Formula & Symmetry & System & Theory & Result \\
\hline
tungsten & Im-3m, No. 229 & tungsten vacancy at the pure-edge ⟨100⟩ dislocation, Burgers vector b = ⟨100⟩, ξ = ⟨011⟩, glide on (011), linear defect density of 1 per 8.9 Å & GGA-PBEsol & core-centre distance of the minimum-energy site 1.6 Å; excess Voronoi volume of the lowest-energy site, evaluated in the undecorated dislocation core -5.7 % \\
germanium & Fd-3m, No. 227 & 90° Shockley partial dislocation with an Ge interstitial, Burgers vector 1/6⟨112⟩, line along ⟨110⟩, glide plane (111), core structure: glide set, with the single-period reconstruction, one defect per 16.1 Å of line & r²SCAN & distance from the dislocation core center to the most stable site, q = 0 3.5 Å; excess Voronoi volume of its most stable site in the clean dislocation core, for charge state 0 1.6 % \\
InP & F-43m & P vacancy at the In core of the perfect 60° dislocation, Burgers vector 1/2⟨110⟩, line along ⟨110⟩, glide plane (111), core structure: glide set, with a 5/7 ring and a single period, one defect per 16.7 Å of line & r²SCAN & distance from the dislocation core center to the most stable site, q = +1 3.4 Å; excess Voronoi volume of its most stable site in the clean dislocation core, for charge state +1 0.2 % \\